When tetragonal ordered AlP₀.₈As₀.₂ [I4̄m2] (at 1 GPa) is calculated with r2SCAN, the ΔV/V is -1.103 %.
When tetragonal Ag3 Ba1 In1 [I4mm] is calculated with PET-MAD-S 1.6 (machine-learned potential) (remark: without LO-TO splitting), the maximum zone-center phonon frequency (no LO-TO splitting) is 148 1/cm.
When tetragonal Al1 Na1 O2 [I4̄2d] is calculated with MACE-MPA-0 (machine-learned potential), the mean atomic volume is 12.8 A^3/atom.
We ran HSE06+D3 on TlBiCl6 [P312] (remark: without LO-TO splitting) and found that its maximum zone-center phonon frequency (no LO-TO splitting) is 255 1/cm.
When tetragonal Ag2 Al1 Au2 [I4/mmm] is calculated with PET-MAD-S 1.6 (machine-learned potential), the formation energy is -0.19 eV/atom.
We ran r2SCAN+D4 on tetragonal Ga2 S1 Si1 [I4̄2d] and found that its ε(0) is 13.7.
When trigonal F6 Fe1 In1 Pb1 [P3m1] is calculated with r2SCAN, the directional harmonic mean hole mass ⟨1/mh*⟩⁻¹ is 1.986 m_e and the highest spin magnetic moment among all atomic sites is 4.109 Bohr magnetons.
When Heusler NbRu₂Ga [Fm3̄m] is calculated with optB88-vdW, the density of electronic states g(E) within roughly 0.4 eV on either side of the Fermi level is 0.137 states/eV per atom.